Computed values

1. Al4SnO7 in Pmn21: r²SCAN strongest infrared line wavenumber 714 cm-1, intensity of the strongest IR band 1458 km/mol, infrared intensity sum 8245 km/mol, maximum polar-mode LO frequency ωLO 1013 cm-1